Computed values

triclinic ZrHfTi₂O₈ (space group P1̄, no. 2) | revPBE (remark: doubtful: it includes the strain energy of another functional's geometry) | ΔH_mix relative to ZrTi₃O₈ (C2/m) and ZrHf₃O₈ (C2/m) 6.226 meV per atom